## non-crystalline SiCN hydrogenated to 21 at.% H (cell formula Si$_{46}$N$_{32}$C$_{26}$H$_{28}$), reaction Si-C + H2 → Si-H + H-C of one molecule with one Si-C bond, for one representative 1.91 Å Si–C bond, attacked Si coordinated by 2 N and 2 C, leaving C by 1 H and 3 Si, at 97°, 112° and 127° to the breaking bond
r2SCAN+rVV10 results
remark: not checked against measurements; the glass is a bond-switching model; this glass's gap and easiest reactions may be those of defects
E(pre-reaction complex) − E(empty glass) − E(free molecule): -0.06 eV

## TaCl$_{5}$ on hydroxylated bixbyite In$_{2}$O$_{3}$(111) with 3.4 bridging OH per nm², non-dissociative adsorption, θ = 0.56 nm⁻²
HSE06-D3//r2SCAN+rVV10 results
remark: not checked against measurements; a bond of the surface opens
adsorbate binding energy E$_{b}$ (more negative = stronger binding): -3.51 eV

## Ni$_{2}$Al$_{3}$ in P$\bar{3}$m1, Zr-on-Al substitution (Zr$_{\mathrm{Al}}$), most stable of the symmetry-inequivalent sites
PBEsol on r2SCAN geometries results
remark: not checked against measurements
defect formation energy of dissolved Zr, chemical potentials fixed by bulk Zr and bulk Al: 1.14 eV

## SiH$_{3}$CH$_{3}$* ⟶ CH$_{3}$* + SiH$_{3}$* on Ni/Si-terminated NiSi(111) with an acetylacetonate areal density of 1.9 per nm², 1.54 nm² cell, acac: acetylacetonate
RPBE//rev-vdW-DF2 results
remark: the clean surface was searched harder than the layer; only an estimate, as no saddle converged; the clean surface's cell may differ in width; it binds differently on the clean surface
ΔE$_{TS}$ relative to the clean surface (gas-phase reference for both): 0.35 eV

## the reaction Ir(acac)(CO)2* → Ir(CH3C(O)CC(CH3)O)(CO)2* + H* on Ir(211) precovered with 6.6 CH3 per nm², 1.82 nm² cell, acac: acetylacetonate
optB88-vdW//rev-vdW-DF2 results
remark: the same calculation in rev-vdW-DF2 missed its lab check on clean surfaces' barriers
forward activation barrier from the adsorbed reactant: 0.08 eV
energy of the activated complex relative to the reactant in the gas phase: -1.38 eV
ΔE$_{TS}$ relative to the clean surface (gas-phase reference for both): 1.74 eV

## aqueous transformation of the reactants HCl and Al(OH)2(NHAlCl2(H2O))(H2O) into the products Al(OH)2(NH2)(H2O) and AlCl3(H2O), in pure water, 1 M undissociated molecules, continuum solvation only
DLPNO-CCSD(T)/CBS//B3LYP-D4 plus ωB97M-V/SMD solvation results
remark: checked against only a few measurements
free-energy change ΔG from reactants to products at 25 °C: -57.2 kJ/mol

## clean MgO(100) surface, F atom (in F5W; bonded to W; one of 2 alike) of the adsorbed product of the step WF6 → WF5* + F*, surface coverage 0.71 nm⁻²
HSE06 ΔSCF on r2SCAN+rVV10 geometries results
remark: not checked against measurements; the product may have lower forms
ΔBE(F 1s) vs. F bonded to W in WF$_{6}$(g): -4.59 eV

## CuCl(110), ligand transfer Cl* + Sn(acac)2 → acac* + SnCl(acac), which hands acac to a top Cu atom (originally bonded to 3 Cl), 1.60 nm² surface cell
r2SCAN+rVV10 results
remark: the product has a lower form; the whole slab distorted, so it may not be the real surface
new O–Cu bond length in the product: 1.91 angstrom

## orthorhombic Hf$_{0.5}$Zr$_{0.5}$O$_{2}$ film between (001)-oriented tungsten electrodes, with 6.0 extra oxygen atoms per square nanometer, W atom (bonded to 1 H at 1.87 Å, 2 O at 2.03 to 2.08 Å and 6 W at 2.72 to 3.27 Å; bonded to the added H; in the electrode's outer plane that the polarization points away from) at interstitial H (0.9 Å outside the electrode's outer plane that the polarization points away from) in a stack
DFT (r2SCAN) results
remark: one small model of the interface; the stack has a lower, rebuilt form
W Bader charge (ground state): 0.96 e

## interstitial oxygen near the interface between amorphous Al$_{2}$O$_{3}$ and the underlying amorphous In$_{3}$GaZn$_{2}$O$_{8}$, charge-dependent bonding (0: 1 Al + 1 O, -2: 3 Al), 5.6 Å within a-Al$_{2}$O$_{3}$ from interface 1
HISS results
remark: one site in one model; the defect moves or rebonds away from this site; its depth differs with its charge; the same calculation in HSE06 missed its lab check
effective electron correlation energy, U_eff, of the defect in charge state -1: -0.49 eV

## GeS$_{2}$ in non-crystalline form, one Ne atom, at one cell's bottleneck, in a ring of 9 Ge and 9 S atoms, centred 2.63 Å from the nearest atom of the undisturbed glass, closest contact Ne to S 2.94 Å
transition-state theory on r2SCAN+rVV10 results
remark: not checked against measurements; a learned potential made the glass; uncertain by an order of magnitude or more; a real film may be far more permeable
log₁₀[P/(mol m⁻¹ s⁻¹ Pa⁻¹)] (that cell, dilute gas, 25 °C): -14.9
log₁₀[P/(mol m⁻¹ s⁻¹ Pa⁻¹)] (that cell, dilute gas, 200 °C): -14.2
log₁₀[P/(mol m⁻¹ s⁻¹ Pa⁻¹)] (that cell, dilute gas, 400 °C): -13.9

## layer of (100)-oriented o-Hf$_{0.5}$Zr$_{0.5}$O$_{2}$ with an amorphous SiO$_{2}$ underlayer, Hf atom (bonded to 7 O at 2.03 to 2.57 Å; 3.7 Å from the defect's centre; 1.0 Å into the orthorhombic Hf0.5Zr0.5O2 from the interface) at an O vacancy with added 2 H (charge +4; 0.7 Å into the amorphous SiO2 from the interface) in a stack
r2SCAN ΔSCF on HSE06 geometries results
remark: atoms' shifts narrowly missed their lab check; one small model of the interface; the alloy is an ordered stand-in; the passivant doesn't stay bonded at the defect; the frozen core made Hf's shifts 21% too large in test molecules
Hf 4f BE shift vs. the same atom without the defect: 1.38 eV

## monoclinic zirconium oxide, vacancy–Mg defect pair (V$_{\mathrm{O}}$–Mg$_{\mathrm{Zr}}$), charge -1, spin 1/2, on the O site with 3 Zr at a mean 2.09 Å, about C1 symmetry, nucleus: Mg with 6 O at 2.04 to 2.36 Å, part of the defect, 4.22 Å from the atom with the most spin
PBEsol on HSE06 geometries results
magnesium-25 quadrupole coupling constant eQV_zz/h: 7.45 MHz
N↑ − N↓ in the atom's Voronoi cell: 0.053 electrons

## Cl_O in amorphous In-Zn oxide (In:Zn = 1:1), at an O site with original In–O bond lengths of 2.10, 2.14, 2.17 and 2.18 Å
DD-PBE0 results
remark: a learned potential made the glass; not checked against measurements; one site in one model
Fermi level, counted upwards from the conduction band minimum, at which the ion takes two electrons and parts into a neutral O vacancy and a distant ion (charge +1): 0.23 eV

## InGaZnO$_{4}$ in non-crystalline form, reaction In-O + NH3 → In-NH2 + H-O of one molecule with one In-O bond, site: one bond selected for low TS energy, length: 2.12 Å, attacked In neighbours: 6 O, leaving O neighbours: 1 Zn + 2 In, angles to the bond at O: 116°, 138°
transition-state theory on r2SCAN+rVV10 results
remark: not checked against measurements; a learned potential made the glass; other bonds change too; may be several orders of magnitude too high; the search is unsure in glasses with a metal; includes the molecule's move from another atom, where it may react more easily; no tunnelling or back reaction
decadic logarithm of the rate coefficient in s⁻¹ for a molecule in the site neighbouring the bond at 25 °C: 7.5

## Al$_{7}$BN$_{8}$ in Cm, vanadium-on-B substitution, atomically ordered alloy
hybrid DFT (HSE06) results
remark: this method missed its lab check
maximum stable charge state, q$_{max}$: 2 e
minimum stable charge state: -1 e

## the reaction SiH2I2* → SiHI2* + H* on Si-terminated tetragonal WSi2(112) precovered with 6.4 CH per nm², 1.24 nm² cell
harmonic transition-state theory on r2SCAN+rVV10//rev-vdW-DF2 results
remark: the same calculation in rev-vdW-DF2 missed its lab check on clean surfaces' barriers; the surface itself rearranges; the layer rearranges into a higher form than its reference, and a lower one may exist; any barrier to entering the layer is left out; the saddle is mainly another motion than the bond's breaking
log10(reaction probability per collision from the gas) at 300 °C, site blocking by the layer ignored: -5.3

## amorphous In-Zn oxide (In:Zn = 1:2), O atom (bonded to 1 In and 3 Zn; 2.63 Å from the defect) at an O vacancy (charge 0; the missing O was bonded to 2 In and 2 Zn; nearest metals Zn at 1.5 Å, Zn at 1.6 Å, In at 2.3 Å, In at 2.6 Å and Zn at 2.9 Å)
DFT (r2SCAN) results
remark: not checked against measurements; a learned potential made the glass; with the core hole its sign may differ
O 1s binding energy shift in the initial-state approximation, relative to the O mean in the pristine film: -0.28 eV
ΔE$_{B}$(O 1s, initial state) with respect to the same site in the defect-free cell: 0.31 eV

## ruthenium metal in P6$_{3}$/mmc, ordered alloy with germanium at a site fraction x = 1/16 on the ruthenium sublattice, neutral Ru$_{15}$Ge supercell, space group P$\bar{6}$m2, uniaxial tension along [0001], all other stress components relaxed
RPBE results
σ$_{true}$ at 12.5% tensile strain: 29.4 GPa
σ$_{true}$ at 13.8% tensile strain: 28.7 GPa
σ$_{true}$ at 15% tensile strain: 28.0 GPa

## splitting of surface-bound SiH$_{3}$Cl into surface-bound SiH$_{2}$Cl and H on the Co/Si-terminated (100) face of CoSi already carrying 8.5 adsorbed chlorine atoms per square nanometer, surface cell area 1.17 nm²
harmonic transition-state theory on optB88-vdW//rev-vdW-DF2 results
remark: the same calculation in rev-vdW-DF2 missed its lab check on clean surfaces' barriers; the surface itself rearranges
log10(reaction probability per collision from the gas) at 300 °C, site blocking by the layer ignored: -11.1

## gaseous In(allyl), name: (allyl)indium
binary-encounter-Bethe (BEB) theory on G0W0 levels//ωB97X-D3(BJ) results
remark: not checked against measurements; a structure keeps a stray imaginary mode
peak position of the electron-impact ionization cross section: 68 eV

## 4H-carborundum, H–As defect pair (H$_{\mathrm{i}}$–As$_{\mathrm{Si}}$), at the k site of the Si sublattice, magnetization 0 μB (charge state +2) and 1 μB (charge state +1), metastable geometry in charge state +2
DFT (r2SCAN) results
remark: one charge is never the lowest (negative U); the pair isn't bound at some charges; this method missed its lab check
(+/2+) thermodynamic transition level above the valence band edge: 1.25 eV
(+/2+) thermodynamic transition level below the conduction band edge: 1.36 eV

## amorphous Ga-Zn mixed oxide with a molar Ga-to-Zn ratio of 1:1, Ga atom (bonded to 5 O; to 4 O without the defect; 3.89 Å from the defect) at an O vacancy holding two H (charge +2; as one H on metal and a hydroxyl; the missing O was bonded to 2 Ga and 1 Zn; nearest metals Ga at 1.9 Å, Ga at 1.9 Å, Ga at 3.5 Å, Zn at 3.8 Å and Ga at 3.8 Å)
LAK on r2SCAN geometries results
remark: such values missed their lab check; a learned potential made the glass; includes a lasting rearrangement of the glass
⁷¹Ga QCC (C_Q): 25.8 MHz

## bare tetragonal SrTiO3(001), TiO2-ended, ordered monolayer of the phosphonic acid C10H6F17O3P (R-PO(OH)2 → RPO3H* + H*, R = 1H,1H,2H,2H-perfluorodecyl, H* on a surface anion), Γ = 1.65 molecules nm⁻², 1/cell
rev-vdW-DF2 results
remark: this kind of calculation missed its lab check; such tilts were far too large
θ$_{tilt}$ of the chains (vs surface normal): 65 °